HSE06 gives the neutral Cu_i defect in TaLa6O12 (R-3) (38-atom cell, from the pure elements) (remark: doubtful: it includes the strain energy of another functional's geometry) a formation enthalpy of -3.2 eV. r²SCAN gives Au4Ta2NbZr3 (Amm2) a near-Fermi-level density of states (DOS, window half-width ≈ 0.4 eV) of 0.778 states/eV per atom and a mixing enthalpy with respect to I4/mmm Nb2TaAu2 and I4/mmm Zr2TaAu2 of -1.556 meV atom⁻¹.